First-principles data

When C2H8CoMoN2O4 (space group P21/c) is calculated with DFT-HSE06, the theoretical band gap energy E_g of the free-standing monolayer is 3.88 eV.